DFT results

Randomly placed S atoms on Cu sites in Cu (Fm-3m) (12.0 per 100 lattice sites) was studied in DFT (PBEsol), where its rms displacement u_rms of atoms from their lattice sites equals 0.17 angstrom and its largest principal strain against the perfect crystal at equal volume, in any cell, uncertain by up to 2 points equals 0.9 %. Randomly placed Co atoms on Ti sites in TiSi2 (Fddd) (2.9 per 100 lattice sites, or 9% of the Ti sites) was studied in DFT (PBEsol), where its rms displacement u_rms of atoms from their lattice sites equals 0.04 angstrom and its largest principal strain against the perfect crystal at equal volume, in any cell, uncertain by up to 2 points equals 0.4 %.